Computed values

1. reaction Rh(cod)(Cp)* → Rh(cyclo[CH2CH2CHCHCH2CHCHCH])(Cp)* + H* on Rh(211) precovered with 1.1 (Cp) per nm², 1.78 nm² cell, cod: 1,5-cyclooctadiene: harmonic transition-state theory on r²SCAN+rVV10//rev-vdW-DF2 (remark: the same calculation in rev-vdW-DF2 missed its lab check on clean surfaces' barriers; an adsorbate's ring lies on the surface, and has nearly left its metal; the slab's lower magnetic state isn't used; may be too fast, as any rise to the separated fragments isn't counted) log10(k_f/s⁻¹) at 200 °C 7.0, log10(k_f/s⁻¹) at 300 °C 8.1, log10(k_f/s⁻¹) at 400 °C 8.9
2. the reaction NiCp(NO)* → Ni(Cp)* + NO* on Al/Ni-terminated NiAl(110) precovered with 22.4 Ni per nm², 0.94 nm² cell: harmonic transition-state theory on rev-vdW-DF2 (remark: this method missed its lab check on clean surfaces' barriers; the surface itself rearranges; the layer rearranges into a higher form than its reference, and a lower one may exist; an adsorbed state may be short-lived; may be too fast, as any rise to the separated fragments isn't counted) log10(k_f/s⁻¹) at 200 °C 7.9, log10(k_f/s⁻¹) at 300 °C 8.6, log10(k_f/s⁻¹) at 400 °C 9.2
3. reaction HfHCpCl* → HfH(Cp)* + Cl* on Hf/N-terminated HfN(100): harmonic transition-state theory on optB88-vdW//rev-vdW-DF2 (remark: the same calculation in rev-vdW-DF2 missed its lab check on barriers) log10(k_f/s⁻¹) at 200 °C 3.8, log10(k_f/s⁻¹) at 300 °C 5.3, log10(k_f/s⁻¹) at 400 °C 6.4, 300 °C reverse rate constant per site at unit coverages, log10(k/s⁻¹) 8.8
4. dissociation of adsorbed CCCH₂CH₂C(O)O into adsorbed CCCH₂CH₂CO and O on Ir(100): harmonic transition-state theory on optB88-vdW//rev-vdW-DF2 (remark: the same calculation in rev-vdW-DF2 missed its lab check on barriers) log10(k_f/s⁻¹) at 200 °C 9.1, log10(k_f/s⁻¹) at 300 °C 9.6, log10(k_f/s⁻¹) at 400 °C 10.0, 300 °C reverse rate constant per site at unit coverages, log10(k/s⁻¹) 8.0
5. Ni(CH₂CHCH₂)₂* + H* → Ni(CH₂CHCH₂)* + CH₃CHCH₂* on NiSi(010) (axes b < a < c) with mixed Ni/Si termination: harmonic transition-state theory on optB88-vdW//rev-vdW-DF2 (remark: the same calculation in rev-vdW-DF2 missed its lab check on barriers; a much lower path may exist; only an estimate, as no saddle converged) log10 of the forward rate coefficient in s⁻¹ per surface site at 200 °C, for unit coverages of the reactants -7.5, log10 of the forward rate coefficient in s⁻¹ per surface site at 300 °C, for unit coverages of the reactants -3.7, log10 of the forward rate coefficient in s⁻¹ per surface site at 400 °C, for unit coverages of the reactants -1.0, 300 °C reverse rate constant per site at unit coverages, log10(k/s⁻¹) -14.6
6. NiCl₂* → NiCl* + Cl* over Ni-terminated δ-Ni₂Si(100) (axes b < a < c) in the presence of 13.4 Si per nm², cell cross-section 1.05 nm^2: harmonic transition-state theory on RPBE//rev-vdW-DF2 (remark: the surface itself rearranges; it may split as it lands; the saddle is mainly another motion than the bond's breaking) log10(k_f/s⁻¹) at 200 °C 9.9, log10(k_f/s⁻¹) at 300 °C 10.4, log10(k_f/s⁻¹) at 400 °C 10.6
7. conversion of adsorbed AlH(CH₃)₂Cl and adsorbed NiCl into adsorbed Al(CH₃)₂Cl and adsorbed NiHCl on Al-terminated Ni₂Al₃(101̄1): harmonic transition-state theory on r²SCAN+rVV10//rev-vdW-DF2 (remark: the same calculation in rev-vdW-DF2 missed its lab check on barriers; no saddle was found on the path) log10 of the forward rate coefficient in s⁻¹ per surface site at 200 °C, for unit coverages of the reactants 9.8, log10 of the forward rate coefficient in s⁻¹ per surface site at 300 °C, for unit coverages of the reactants 10.4, log10 of the forward rate coefficient in s⁻¹ per surface site at 400 °C, for unit coverages of the reactants 10.9, 300 °C reverse rate constant per site at unit coverages, log10(k/s⁻¹) 10.5
8. MoOCl₄* dissociation to MoCl₄* + O* on NH/Mo(321) with 10.8 NH species/nm², cell cross-section 1.11 nm^2: harmonic transition-state theory on RPBE//rev-vdW-DF2 (remark: the layer rearranges into a higher form than its reference, and a lower one may exist; a pose with a barely broken bond is lower; an adsorbed state may be short-lived; only an estimate, as no saddle converged; may be too fast, as any rise to the separated fragments isn't counted) log10(k_f/s⁻¹) at 200 °C 7.3, log10(k_f/s⁻¹) at 300 °C 8.2, log10(k_f/s⁻¹) at 400 °C 8.9